At the LDA level, Ge<sub>2</sub>Ga<sub>2</sub>O<sub>5</sub> (space group No. 164) shows a computed VBM–CBM gap of 0.67 eV.
According to GFN1-xTB (tight binding), a sheet of GeC (+1.6% uniaxial strain along a shortest lattice vector, other dimensions held) has a ΔE vs. the undeformed cell of 5.208 meV per atom and a σ<sub>2D</sub> (uniaxial, tensile positive) of 2.209 N/m.